{"compound": "Ni4RhTi", "space_group": "F-43m", "method": "DFT (r2SCAN)", "bulk elastic modulus [GPa]": 229}
{"compound": "Pb2Sr", "space_group": "P-3m1", "method": "DFT (r2SCAN)", "bulk elastic modulus [GPa]": 34}